Calculated properties

Crystal  Space group  Case  Method  Remark  Result
Sc3Ni13B2 (0001)  P6/mmm, No. 191  -  RPBE  -  adsorption energy of N by RPBE -0.27 eV
Ag2HgGeTeSe3  Cm  -  r2SCAN+rVV10  -  energy of formation -0.18 eV per atom
Pb16PdZr4Ti11O48  Fmm2, No. 42  -  r2SCANh  with spin-orbit coupling  energy above competing phases 39 meV/atom
NaSc30Se45  C2/m, No. 12  -  DFT (r2SCAN)  -  bulk modulus 26 GPa
Ac2MgSiN4  I-4  -  r2SCAN+rVV10  -  bulk modulus 125 GPa
Pt2As (001)  I4/mmm, No. 139  -  DFT (r2SCAN)  -  surface energy 0.44 J/m²
GdNiO3  Pnma  -  DFT (r2SCAN)  -  elongation of the equilibrium shape 1.05; flatness of the equilibrium shape 1; share of the equilibrium shape on its main form of face 62 %; mean surface energy of the equilibrium shape 1.44 J/m²; formation energy of a 5 nm particle -2.337 eV per atom; sphericity of the equilibrium shape 0.93
GdAg18Rh5F36  C2/m, No. 12  -  hybrid DFT (HSE06)  -  calculated band gap 2.76 eV
WSi  P4/nmm  (001) surface  RPBE  on (001), C nearest to Si and W, O to Si  barrier to splitting gaseous CO in RPBE 0.26 eV
Nb2Mo3O14  R-3m  -  hybrid DFT (HSE06)  -  volume 15.5 Å³ per atom
Hf2OsC (10-17)  R-3m, No. 166  -  DFT (r2SCAN)  -  work function 3.72 eV
YAuO2  R-3m  Sr on Y's site  the study of a defect (r2SCAN, against HSE06's band edges, with one trapped carrier's self-interaction removed)  -  defect's formation energy in mid-gap, under the growth that favours it -0.25 eV